Simulation summary

r²SCAN gives Pd₃Sn₄ (C2/m, no. 12) a calculated density of 9.15 g/cm3, an E_hull (compound itself excluded from the hull) of 8 meV/atom, an atomization energy per atom of 4.04 eV/atom and a N(E_F) of 0.32 per eV per atom.
r²SCAN predicts that CaPd₃P (P4/nmm, no. 129) has a calculated density of 7.36 g/cm3, an E_hull (compound itself excluded from the hull) of -15 meV/atom, an atomization energy per atom of 4.41 eV/atom and a N(E_F) of 0.44 per eV per atom.
r²SCAN gives Ag₄In (I4/m, no. 87) a calculated density of 10.00 g/cm3, an E_hull (compound itself excluded from the hull) of 2 meV/atom, an atomization energy per atom of 2.82 eV/atom and a N(E_F) of 0.27 per eV per atom.
r2SCAN+rVV10 predicts that Ge₄Te₃Se (R3m, no. 160) has a calculated density of 5.92 g/cm3, an E_hull (compound itself excluded from the hull) of 47 meV/atom and an atomization energy per atom of 3.37 eV/atom.
r2SCAN+rVV10 gives RbCuSe₄ (P2₁2₁2₁, no. 19) a calculated density of 4.85 g/cm3, an E_hull (compound itself excluded from the hull) of -5 meV/atom and an atomization energy per atom of 3.12 eV/atom.
r2SCAN+rVV10 gives La₂NiSb₂ (P6₃/mmc, no. 194) a calculated density of 6.93 g/cm3, an E_hull (compound itself excluded from the hull) of 45 meV/atom, an atomization energy per atom of 4.96 eV/atom and a N(E_F) of 0.16 per eV per atom.
r2SCANh gives TlY₁₇Ir₆O₃₆ (P1, no. 1) (spin polarisation off) a calculated density of 6.97 g/cm3.
r²SCAN predicts that HfPdGa (P-62m) has a calculated density of 11.54 g/cm3, an E_hull (compound itself excluded from the hull) of 11 meV/atom, an atomization energy per atom of 5.20 eV/atom and a N(E_F) of 0.26 per eV per atom.